At the HSE06 on r2SCAN geometries level, Mn-doped 3C-SiC (F-43m) with 3.12% of the C sites substituted (1.5×10²¹ cm⁻³) (neutral dopants repeated periodically, r2SCAN lattice constants of the undoped host, site symmetry m (C_s), SOC neglected) (remark: not checked against measurements; another form is close in energy, and other methods may prefer it) shows a mean energy of the second-lowest minority-spin Mn d level in the conduction band (above the valence band edge) of 5.00 eV, a bottom of the second-lowest minority-spin Mn d level in the conduction band (above the valence band edge) of 4.60 eV, a top of the second-lowest minority-spin Mn d level in the conduction band (above the valence band edge) of 5.20 eV, a filling of the second-lowest minority-spin Mn d level in the conduction band of 0.0 % and a share on Mn of the second-lowest minority-spin Mn d level in the conduction band of 34 %.
At the r²SCAN level, Mn-doped 4H-SiC (P6₃mc, 1.56% of Si sites substituted, 7.6×10²⁰ cm⁻³) (charge-neutral periodic doping, quasicubic site bonded to 4 carbon atoms, cell fixed to the undoped r2SCAN lattice, dopant site symmetry 3m, no spin-orbit interaction) (remark: not checked against measurements; another form is close in energy, and other methods may prefer it) shows a mean energy of the second-lowest minority-spin Mn d level in the conduction band (above the valence band edge) of 3.43 eV, a bottom of the second-lowest minority-spin Mn d level in the conduction band (above the valence band edge) of 3.15 eV, a top of the second-lowest minority-spin Mn d level in the conduction band (above the valence band edge) of 3.66 eV, a filling of the second-lowest minority-spin Mn d level in the conduction band of 0.0 % and a share on Mn of the second-lowest minority-spin Mn d level in the conduction band of 34 %.